{"compound": "Si(100)-(2×1), with one H on each dimer atom", "system": "etch step F2(g) → 2 F (together on a further Si), with the surface's Si-Si and Si-H parted (the first reaction of F2 near the Si-Si dimer bond of (*Si)2(*SiH)SiF), 1.18 nm² cell", "method": "transition-state theory on rev-vdW-DF2//r²SCAN+rVV10", "remark": "r2SCAN+rVV10 missed its lab check on barriers; another bond may react more easily; the saddle may be that of another motion", "log10 of the gas-surface reaction rate per open site in s⁻¹ at 1 Torr and 250 °C, gas phase as the initial state": 4.6, "log10 of the gas-surface reaction rate per open site in s⁻¹ at 1 Torr and 600 °C, gas phase as the initial state": 4.4}